Simulation summary

When the dissociation of adsorbed N2H4 into adsorbed NH2NH and H on Mo(321) with 1.2 preadsorbed ethylbenzene molecules per nm² (1.67 nm² cell, PhEt: ethylbenzene) is calculated with harmonic transition-state theory on RPBE//rev-vdW-DF2 (remark: any barrier to entering the layer is left out), the log10 of the reaction probability per collision from the gas (300 °C, if the layer doesn't block it) is -1.1.

We ran harmonic transition-state theory on RPBE//rev-vdW-DF2 on *CH3CH2I → *CH2CH2I + *H on CH2CHCH2*-precovered Ru(0001), 2.9 CH2CHCH2* nm⁻² (simulation cell of 1.02 nm² in the surface plane) (remark: any barrier to entering the layer is left out) and found that its log10 of the reaction probability per collision from the gas (300 °C, if the layer doesn't block it) is -16.6.